{"formula": "rhombohedral SrIn₂Sn₂", "sg": "R3̄m", "xc": "DFT (r2SCAN)", "states at Fermi level with spin-orbit coupling [per eV per atom]": 0.38}
{"formula": "tetragonal Ca₂NiPt₄Ga₃", "sg": "P4̄m2", "xc": "DFT (r2SCAN)", "states at Fermi level with spin-orbit coupling [per eV per atom]": 0.49}
{"formula": "tetragonal Ca₂Ir₃PtSn₄", "sg": "P4̄m2", "xc": "DFT (r2SCAN)", "states at Fermi level with spin-orbit coupling [per eV per atom]": 0.54}
{"formula": "orthorhombic YBi₅", "sg": "Cmmm", "xc": "r²SCAN+rVV10", "states at Fermi level with spin-orbit coupling [per eV per atom]": 0.61}
{"formula": "orthorhombic ZrCuSn", "sg": "Pnma", "xc": "DFT (r2SCAN)", "states at Fermi level with spin-orbit coupling [per eV per atom]": 0.39}
{"formula": "tetragonal Ca₂Pd₄BiSb₃", "sg": "P4̄m2", "xc": "DFT (r2SCAN)", "states at Fermi level with spin-orbit coupling [per eV per atom]": 0.38}
{"formula": "LaMg2Sn2", "sg": "P4/mmm", "xc": "DFT (r2SCAN)", "states at Fermi level with spin-orbit coupling [per eV per atom]": 0.39}
{"formula": "monoclinic Cs₂Pa₃O₈", "sg": "C2/m", "xc": "DFT (r2SCAN)", "states at Fermi level with spin-orbit coupling [per eV per atom]": 0.55}
{"formula": "hexagonal Sc₃Pt₃CuGe₂", "sg": "P6̄2m", "xc": "DFT (r2SCAN)", "states at Fermi level with spin-orbit coupling [per eV per atom]": 0.46}
{"formula": "monoclinic Ba₃Pd₂Au₄", "sg": "C2/m", "xc": "DFT (r2SCAN)", "states at Fermi level with spin-orbit coupling [per eV per atom]": 0.34}
{"formula": "tetragonal YNiCuSn₂", "sg": "I4̄m2", "xc": "DFT (r2SCAN)", "states at Fermi level with spin-orbit coupling [per eV per atom]": 0.39}
{"formula": "tetragonal TiSiSb", "sg": "P4/nmm", "xc": "DFT (r2SCAN)", "states at Fermi level with spin-orbit coupling [per eV per atom]": 0.43}
{"formula": "EuZn2Sb2", "sg": "P-3m1", "xc": "r²SCAN+rVV10", "states at Fermi level with spin-orbit coupling [per eV per atom]": 0.18}
{"formula": "La2Rh4Sn3As", "sg": "P-4m2", "xc": "DFT (r2SCAN)", "states at Fermi level with spin-orbit coupling [per eV per atom]": 0.51}
{"formula": "tetragonal La₂Au₂Sn", "sg": "P4/mbm", "xc": "DFT (r2SCAN)", "states at Fermi level with spin-orbit coupling [per eV per atom]": 0.49}
{"formula": "ScZr2AuN", "sg": "P4/mmm", "xc": "DFT (r2SCAN)", "states at Fermi level with spin-orbit coupling [per eV per atom]": 0.32}